DFT results

Ba2YTaO6 [C2/m] / DFT (PBEsol) / enthalpy of formation: -3.27 eV/atom